DFT results

DFT-PBEsol gives trigonal AuCrSe2 in P-3m1, No. 164 a theoretical Eg of 0.00 eV. DFT-PBEsol predicts that trigonal MgSiN2 in P3m1, No. 156 has a mean atomic volume of 10.9 Å^3/atom. DFT-PBE predicts that trigonal ScGaAlN3 in P3m1, No. 156 (under +1.8% shear between [1-100] and [11-20]) (remark: doubtful) has a me* of 0.47 m_0. DFT-PBEsol predicts that Co2Pd in Immm (-3% biaxial strain in the (001) plane) has a D(E) averaged from about 0.2 eV below to about 0.2 eV above EF of 1.054 states/eV per atom, an average Fermi velocity of 2.948 10⁵ m/s, a degree of spin polarisation around EF of -74.07 %, a highest spin magnetic moment among all atomic sites of 1.727 Bohr magnetons and a mean in-plane normal stress in the tension-positive convention of -11.83 GPa. DFT-PBE predicts that trigonal ZnSiN2 in P3m1, No. 156 has a unit-cell parameter a of 3.070 Å, a c-axis length of 5.266 Å, a theoretical density of 4.693 g cm⁻³ and a nearest-neighbor distance averaged over all atoms of 1.791 Å. DFT-PBEsol predicts that rhombohedral In2GaAlO6 in R3, No. 146 has a formation energy from the elements of -2.01 eV atom⁻¹. DFT (LDA) predicts that Li2TaNbO6 in R3 has an average electronic part of the relative permittivity of 5.361, a static refractive index n(0) averaged over directions of 2.316 and a refractive index difference ne − no of 0.005. PET-OMAD-S+D3(BJ) (machine-learned potential) predicts that a sheet of PtSe2 (+4% uniaxial strain in its plane, at right angles to a shortest lattice vector, other dimensions held) has a strain energy per atom of 10.86 meV atom⁻¹ and a uniaxial membrane stress (negative in compression) of 2.260 N/m.